amorphous InGaZnO4 (a-InGaZnO4), O atom (neighbours Ga at 1.84 Å (which has 4 O), Zn at 1.88 Å (4 O), In at 2.16 Å (6 O); 2.37 Å from the defect) at interstitial H (charge 0; as H on metal; nearest metals Zn at 2.0 Å, Ga at 2.3 Å, Ga at 2.5 Å, Zn at 2.6 Å and Zn at 2.7 Å) by LAK on r2SCAN geometries (remark: a learned potential made the glass; the structure isn't a minimum in HSE06; this form is never the stable one in HSE06) => isotropic hyperfine interaction constant of the ¹⁷O nucleus -37.0 MHz, principal value of A(¹⁷O) with the smallest magnitude -16.9 MHz, intermediate-magnitude principal component of the oxygen-17 hyperfine interaction -17.4 MHz, oxygen-17 principal hyperfine parameter A of largest magnitude -76.6 MHz